Computed values

Compound & Space group & Functional & Result \\
\hline
Al$_{11}$La$_3$ & Immm, no. 71 & DFT-r2SCAN & intraband plasma frequency 3.45 eV; root-mean-square Fermi velocity 5.94 ×10⁵ m/s; product of electrical resistivity ρ and carrier mean free path λ 26.6 ×10⁻¹⁶ Ω m²; lowest Drude plasma frequency 3.27 eV; largest principal value of ω$_p$ 3.67 eV; resistivity scaling figure of merit ρλ for the best axis 25.6 ×10⁻¹⁶ Ω m² \\
Y$_7$Zn & P4/mmm, no. 123 & DFT-r2SCAN & intraband plasma frequency 2.15 eV; root-mean-square Fermi velocity 2.41 ×10⁵ m/s; product of electrical resistivity ρ and carrier mean free path λ 27.9 ×10⁻¹⁶ Ω m²; lowest Drude plasma frequency 1.15 eV; largest principal value of ω$_p$ 2.50 eV; resistivity scaling figure of merit ρλ for the best axis 21.2 ×10⁻¹⁶ Ω m² \\
Ni$_3$V$_2$ & Cmcm, no. 63 & DFT-r2SCAN & intraband plasma frequency 2.32 eV; root-mean-square Fermi velocity 1.84 ×10⁵ m/s; product of electrical resistivity ρ and carrier mean free path λ 18.4 ×10⁻¹⁶ Ω m²; lowest Drude plasma frequency 1.50 eV; largest principal value of ω$_p$ 2.82 eV; resistivity scaling figure of merit ρλ for the best axis 12.3 ×10⁻¹⁶ Ω m² \\
As$_2$La$_6$S$_3$Sb & C2/m, no. 12 & r2SCAN+rVV10 & intraband plasma frequency 3.50 eV; root-mean-square Fermi velocity 5.87 ×10⁵ m/s; product of electrical resistivity ρ and carrier mean free path λ 24.6 ×10⁻¹⁶ Ω m²; lowest Drude plasma frequency 3.29 eV; largest principal value of ω$_p$ 3.87 eV; resistivity scaling figure of merit ρλ for the best axis 21.0 ×10⁻¹⁶ Ω m² \\
NiPdSn$_4$ & P4/mmm, no. 123 & DFT-r2SCAN & intraband plasma frequency 5.98 eV; root-mean-square Fermi velocity 8.92 ×10⁵ m/s; product of electrical resistivity ρ and carrier mean free path λ 13.0 ×10⁻¹⁶ Ω m²; lowest Drude plasma frequency 5.92 eV; largest principal value of ω$_p$ 6.00 eV; resistivity scaling figure of merit ρλ for the best axis 12.8 ×10⁻¹⁶ Ω m² \\
MnSn$_2$ & I4/mcm, no. 140 & DFT-r2SCAN & intraband plasma frequency 3.67 eV; root-mean-square Fermi velocity 5.09 ×10⁵ m/s; product of electrical resistivity ρ and carrier mean free path λ 19.7 ×10⁻¹⁶ Ω m²; lowest Drude plasma frequency 3.28 eV; largest principal value of ω$_p$ 3.85 eV; resistivity scaling figure of merit ρλ for the best axis 17.4 ×10⁻¹⁶ Ω m² \\
AgLa$_5$Pb$_3$ & P6$_3$/mcm, no. 193 & DFT-r2SCAN & intraband plasma frequency 1.81 eV; root-mean-square Fermi velocity 2.94 ×10⁵ m/s; product of electrical resistivity ρ and carrier mean free path λ 47.7 ×10⁻¹⁶ Ω m²; lowest Drude plasma frequency 1.22 eV; largest principal value of ω$_p$ 2.62 eV; resistivity scaling figure of merit ρλ for the best axis 23.1 ×10⁻¹⁶ Ω m² \\
MgScZr & P4/nmm, no. 129 & DFT-r2SCAN & intraband plasma frequency 2.97 eV; root-mean-square Fermi velocity 2.82 ×10⁵ m/s; product of electrical resistivity ρ and carrier mean free path λ 18.4 ×10⁻¹⁶ Ω m²; lowest Drude plasma frequency 2.01 eV; largest principal value of ω$_p$ 3.35 eV; resistivity scaling figure of merit ρλ for the best axis 14.6 ×10⁻¹⁶ Ω m² \\
LaAgZn2 & F-43m & DFT-r2SCAN & intraband plasma frequency 3.81 eV; root-mean-square Fermi velocity 5.43 ×10⁵ m/s; product of electrical resistivity ρ and carrier mean free path λ 19.5 ×10⁻¹⁶ Ω m² \\
La$_2$PdPtSi$_4$ & Amm2, no. 38 & DFT-r2SCAN & intraband plasma frequency 4.37 eV; root-mean-square Fermi velocity 6.51 ×10⁵ m/s; product of electrical resistivity ρ and carrier mean free path λ 17.6 ×10⁻¹⁶ Ω m²; lowest Drude plasma frequency 3.25 eV; largest principal value of ω$_p$ 4.91 eV; resistivity scaling figure of merit ρλ for the best axis 14.7 ×10⁻¹⁶ Ω m² \\
CaMnO$_6$Sb & P$\bar{3}$1c, no. 163 & r2SCAN+U & intraband plasma frequency 0.93 eV; root-mean-square Fermi velocity 0.83 ×10⁵ m/s; product of electrical resistivity ρ and carrier mean free path λ 52.3 ×10⁻¹⁶ Ω m²; lowest Drude plasma frequency 0.74 eV; largest principal value of ω$_p$ 1.22 eV; resistivity scaling figure of merit ρλ for the best axis 32.3 ×10⁻¹⁶ Ω m² \\
Zr4ZnSn & P4/mcc & DFT-r2SCAN & intraband plasma frequency 2.84 eV; root-mean-square Fermi velocity 2.59 ×10⁵ m/s; product of electrical resistivity ρ and carrier mean free path λ 17.0 ×10⁻¹⁶ Ω m²; lowest Drude plasma frequency 2.60 eV; largest principal value of ω$_p$ 3.28 eV; resistivity scaling figure of merit ρλ for the best axis 13.9 ×10⁻¹⁶ Ω m² \\
Al$_3$C$_5$Zr$_3$ & P6$_3$/mmc, no. 194 & DFT-r2SCAN & intraband plasma frequency 3.45 eV; root-mean-square Fermi velocity 8.08 ×10⁵ m/s; product of electrical resistivity ρ and carrier mean free path λ 33.4 ×10⁻¹⁶ Ω m²; lowest Drude plasma frequency 0.47 eV; largest principal value of ω$_p$ 4.22 eV; resistivity scaling figure of merit ρλ for the best axis 22.4 ×10⁻¹⁶ Ω m² \\
Ce$_2$Cl$_2$Se & R$\bar{3}$m, no. 166 & r2SCAN+rVV10 & intraband plasma frequency 1.91 eV; root-mean-square Fermi velocity 2.47 ×10⁵ m/s; product of electrical resistivity ρ and carrier mean free path λ 35.7 ×10⁻¹⁶ Ω m²; lowest Drude plasma frequency 0.16 eV; largest principal value of ω$_p$ 2.33 eV; resistivity scaling figure of merit ρλ for the best axis 23.9 ×10⁻¹⁶ Ω m² \\
Ti6Ge2As & P-62m & DFT-r2SCAN & intraband plasma frequency 2.22 eV; root-mean-square Fermi velocity 2.98 ×10⁵ m/s; product of electrical resistivity ρ and carrier mean free path λ 30.9 ×10⁻¹⁶ Ω m²; lowest Drude plasma frequency 1.60 eV; largest principal value of ω$_p$ 3.10 eV; resistivity scaling figure of merit ρλ for the best axis 15.8 ×10⁻¹⁶ Ω m² \\
Fe2Pt & P63/mmc & DFT-r2SCAN & intraband plasma frequency 4.62 eV; root-mean-square Fermi velocity 4.62 ×10⁵ m/s; product of electrical resistivity ρ and carrier mean free path λ 14.2 ×10⁻¹⁶ Ω m²; lowest Drude plasma frequency 4.60 eV; largest principal value of ω$_p$ 4.64 eV; resistivity scaling figure of merit ρλ for the best axis 12.8 ×10⁻¹⁶ Ω m² \\
AuGa$_5$Mg & P4/mmm, no. 123 & DFT-r2SCAN & intraband plasma frequency 7.77 eV; root-mean-square Fermi velocity 11.0 ×10⁵ m/s; product of electrical resistivity ρ and carrier mean free path λ 9.50 ×10⁻¹⁶ Ω m²; lowest Drude plasma frequency 7.54 eV; largest principal value of ω$_p$ 7.89 eV; resistivity scaling figure of merit ρλ for the best axis 9.42 ×10⁻¹⁶ Ω m² \\
Ag$_2$Mg$_3$Pd$_2$ & C2/m, no. 12 & DFT-r2SCAN & intraband plasma frequency 6.83 eV; root-mean-square Fermi velocity 10.6 ×10⁵ m/s; product of electrical resistivity ρ and carrier mean free path λ 11.5 ×10⁻¹⁶ Ω m²; lowest Drude plasma frequency 6.22 eV; largest principal value of ω$_p$ 7.47 eV; resistivity scaling figure of merit ρλ for the best axis 9.71 ×10⁻¹⁶ Ω m² \\
Gd5Pd2O12 & C2/m & DFT-r2SCAN & intraband plasma frequency 0.85 eV; root-mean-square Fermi velocity 0.87 ×10⁵ m/s; product of electrical resistivity ρ and carrier mean free path λ 63.2 ×10⁻¹⁶ Ω m²; lowest Drude plasma frequency 0.44 eV; largest principal value of ω$_p$ 1.26 eV; resistivity scaling figure of merit ρλ for the best axis 30.4 ×10⁻¹⁶ Ω m² \\
Ir2PdZn9 & P4/mmm & DFT-r2SCAN & intraband plasma frequency 5.66 eV; root-mean-square Fermi velocity 7.06 ×10⁵ m/s; product of electrical resistivity ρ and carrier mean free path λ 11.5 ×10⁻¹⁶ Ω m²; lowest Drude plasma frequency 4.74 eV; largest principal value of ω$_p$ 6.07 eV; resistivity scaling figure of merit ρλ for the best axis 10.2 ×10⁻¹⁶ Ω m² \\
Ti2Nb4Ge5 & Ibam & DFT-r2SCAN & intraband plasma frequency 2.54 eV; root-mean-square Fermi velocity 2.96 ×10⁵ m/s; product of electrical resistivity ρ and carrier mean free path λ 24.1 ×10⁻¹⁶ Ω m²; lowest Drude plasma frequency 2.03 eV; largest principal value of ω$_p$ 3.03 eV; resistivity scaling figure of merit ρλ for the best axis 17.4 ×10⁻¹⁶ Ω m² \\
NdFe2Si2 & I4/mmm & DFT-r2SCAN & intraband plasma frequency 3.88 eV; root-mean-square Fermi velocity 5.95 ×10⁵ m/s; product of electrical resistivity ρ and carrier mean free path λ 21.7 ×10⁻¹⁶ Ω m²; lowest Drude plasma frequency 3.51 eV; largest principal value of ω$_p$ 4.54 eV; resistivity scaling figure of merit ρλ for the best axis 18.1 ×10⁻¹⁶ Ω m² \\
Ag$_4$Ga$_8$La & I4/mmm, no. 139 & DFT-r2SCAN & intraband plasma frequency 4.62 eV; root-mean-square Fermi velocity 7.24 ×10⁵ m/s; product of electrical resistivity ρ and carrier mean free path λ 18.1 ×10⁻¹⁶ Ω m²; lowest Drude plasma frequency 4.18 eV; largest principal value of ω$_p$ 5.40 eV; resistivity scaling figure of merit ρλ for the best axis 13.5 ×10⁻¹⁶ Ω m² \\
VMn2Al3 & P4mm & DFT-r2SCAN & intraband plasma frequency 3.52 eV; root-mean-square Fermi velocity 4.16 ×10⁵ m/s; product of electrical resistivity ρ and carrier mean free path λ 17.4 ×10⁻¹⁶ Ω m²; lowest Drude plasma frequency 1.31 eV; largest principal value of ω$_p$ 4.21 eV; resistivity scaling figure of merit ρλ for the best axis 12.3 ×10⁻¹⁶ Ω m² \\